Calculated properties

Compound	Space group	Functional	Modulus of rigidity (G) [GPa]	E [GPa]
ZrNi2Si2	No. 139	DFT-r2SCAN	90	232
HfV2O6	C2/m	r2SCAN+U	41	105
RbLiCdO2	No. 12	DFT-r2SCAN	14	38
FePdSb6	No. 201	r2SCAN+rVV10	59	147
Ag2GaAlSe4	No. 82	DFT-r2SCAN	17	47
Ba3Al2O6	No. 139	DFT-r2SCAN	53	138
chromium diselenide	No. 164	DFT-r2SCAN	19	50
Ti5Si	No. 155	DFT-r2SCAN	53	140
Fe2Pt5	No. 15	DFT-r2SCAN	68	185
Cu5O2(AsO4)2	P-1	r2SCAN+U+rVV10	46	120
MnGeO4	No. 109	r2SCAN+U	141	356
Nb5Te4	No. 87	DFT-r2SCAN	42	107
Ba2Pt10H	No. 35	DFT-r2SCAN	64	168
BaOs4Sb12	Im-3	DFT-r2SCAN	58	147
Lu3B5O12	Pmna	DFT-r2SCAN	124	310
Nb2OsB2	No. 128	DFT-PBEsol	167	423
KAu3Ge	No. 129	DFT-r2SCAN	20	53
NaLa2Ag3Te8	No. 99	r2SCAN+rVV10	14	36
Li5Mn9TiO20	No. 2	r2SCAN+U	67	171
SrCuIn4	No. 63	DFT-r2SCAN	27	68
HgAs2	No. 12	r2SCAN+D4	18	46
AgCdInS3	No. 20	r2SCAN+rVV10	14	40
Mg2HgCdS4	No. 31	r2SCAN+rVV10	17	47
Zr7IrO16	No. 1	DFT-r2SCAN	80	200